DFT results

Compound; Method; Work of separation [J/m²]; Shortest distance across [Å]; Interface dipole [eV]
Fm-3m Ar(111) on P63mc ZnS(10-10) [4H polytype]; r²SCAN+rVV10; 0.151; 3.20; -0.369